First-principles data

At the HSE06 level, the neutral As self-interstitial (As_i) in AsPdZr (P31m) (vs. pure elements, 27 atoms/cell) (remark: doubtful: it includes the strain energy of another functional's geometry) shows a formation energy of 2.87 eV.
At the PBEsol level, a neutral Sb vacancy in Pd2AuSnSb (P3m1) (30-atom cell, from the pure elements) shows a formation energy of 1.51 eV.
According to HSE06+D3(BJ), the neutral Pt self-interstitial (Pt_i) in PtSe4Zr (C2/m) (vs. pure elements, 36 atoms/cell) (remark: doubtful: it includes the strain energy of another functional's geometry) has a formation energy of 0.73 eV.
According to HSE06, a neutral Zn-on-Ga antisite in Cu9ZnGa2 (P4/mmm) (48-atom cell, from the pure elements) (remark: doubtful: it includes the strain energy of another functional's geometry) has a formation energy of 0.10 eV.
According to PBEsol, a neutral Ir-on-Ca antisite (Ir_Ca) (15-fold site) in Ca3Ir2Si4 (C2/m) (vs. pure elements, 27 atoms/cell) has a formation energy of 2.08 eV.
At the r2SCAN+D3(BJ)-ATM level, a neutral S-on-Se antisite (S_Se) (site 5 of 7) in ordered InSe0.875S0.125 (P3m1) (vs. pure elements, 48 atoms/cell) (remark: doubtful: it includes the strain energy of another functional's geometry) shows a formation energy of -0.17 eV.
At the LDA level, a neutral C monovacancy (V_C) in CSi5 (P-3m1) (36-atom simulation cell, Si-rich chemical potentials) (remark: doubtful: it includes the strain energy of another functional's geometry) shows a formation energy of 0.94 eV.
According to optB86b-vdW, neutral H in an interstitial position (H_i) in ordered Cs0.5Na0.5C (Pbcm) (vs. pure elements, 32 atoms/cell) (remark: doubtful: it includes the strain energy of another functional's geometry) has a formation energy of 1.51 eV.
According to HSE06, a neutral As-on-Ir antisite (As_Ir) (site 2 of 3) in As3CuIr4La2 (P-4m2) (vs. pure elements, 40 atoms/cell) (remark: doubtful: it includes the strain energy of another functional's geometry) has a formation energy of 1.84 eV.
At the PBEsol level, a neutral Si monovacancy (V_Si) (5-fold site) in Cu4Si3Sr2Zn (P-4m2) (vs. pure elements, 30 atoms/cell) shows a formation energy of 1.75 eV.
According to HSE06, neutral F in an interstitial position (F_i) in ordered Sn0.5Ge0.125Si0.375 (Amm2) (vs. pure elements, 32 atoms/cell) (remark: doubtful: it includes the strain energy of another functional's geometry) has a formation energy of -2.14 eV.
At the r²SCAN level, the neutral Y self-interstitial (Y_i) in Pd5TeY (P4/mmm) (vs. pure elements, 28 atoms/cell) shows a formation energy of -0.71 eV.